DFT results

Calculations on the gas-phase dissociation ZnMe(SiMe3)⁻ → Zn(SiMe3) + CH3⁻ with ωB97M-V//ωB97X-D3(BJ) (remark: not checked against measurements; the ion is at best metastable) yield a dissociation energy (T = 0 K) of 2.65 eV.
With rev-vdW-DF2//r2SCAN+rVV10, we obtain for the reaction O-H* + PH2(tBu) → O-PH2* + isobutane (PH2(tBu) = (tert-butyl)phosphine) on amorphous Al2O3 with 7.2 OH per nm² (1.11 nm² cell) (remark: r2SCAN+rVV10 missed its lab check on barriers; one patch of a glass that a learned potential made; other bonds change too; the slab has a lower form) a reaction barrier from the adsorbed state of 2.82 eV and an apparent activation energy relative to the separated reactants of 1.96 eV.
Calculations on the process HF + GeH₂(GeH₃)₂ → GeHF(GeH₃)₂ + H₂ in the aqueous phase (undissociated solutes at 1 mol L⁻¹ in pure water, no explicit solvent molecules) with ωB97M-V/SMD//B3LYP-D4 (remark: checked against only a few measurements; the continuum hydrates HF too weakly) yield a ΔG_rxn at 25 °C of -27.2 kJ mol⁻¹ and a reaction electronic energy of -21.5 kJ mol⁻¹.
Calculations on the reaction C6H6N* + H2O → aniline + OH* at a full inhibitor layer of aniline (bound by aniline → C6H6N* + ½ H2; 2.0 per nm²) on bare W(110) (1.48 nm² cell) with rev-vdW-DF2//r2SCAN+rVV10 (remark: r2SCAN+rVV10 missed its lab check on layers' densities and losses) yield an energy of the adsorbed products relative to the separated reactants of -1.02 eV, an energy of the separated products relative to the separated reactants of 1.46 eV and an energy of desorption of the volatile product of 2.48 eV.
Calculations on Rh_i in a-SiCN:H ([H] = 39 at.%) (EF at midgap) with DD-PBE0 on r2SCAN geometries (remark: not checked against measurements; the glass is a bond-switching model; no lower charge was tried) yield a ground-state charge state of 0.00 e.
Calculations on an In atom (bonded to 6 O at 2.05 to 2.48 Å) in amorphous In-Ga-Zn oxide (In:Ga:Zn = 3:1:2) (defect-free, quenched sample 5) with HSE06 on r2SCAN geometries (remark: such values missed their lab check, which had only other elements; a learned potential made the glass) yield a quadrupole coupling constant C_Q of ¹¹⁵In of -298 MHz.
With B2GP-PLYP-D3(BJ)//ωB97X-D3(BJ), we obtain for formation of C3H5⁻ (allyl anion) and neutral Sr by DEA to gaseous Sr(allyl) (remark: not checked against measurements) a thermodynamic threshold (T = 0 K) of 1.09 eV.
Calculations on the Al-N pair (Al_Zr–N_O) in ordered Hf₀.₅Zr₀.₅O₂ [Pc, #7] (ordered alloy, ground-state structure in each charge state) with r2SCAN meta-GGA (remark: the supercell may bias an open shell's anisotropy; not checked against measurements) yield a sensitivity of the defect formation energy to biaxial tensile strain in the (001) plane, charge state +3, electron chemical potential at the VBM of -67 meV/% and a linear coefficient of E_f(ε) for uniaxial stress in the [100] direction, ε > 0 in tension, charge state +3, εF at the VBM of -58 meV/%.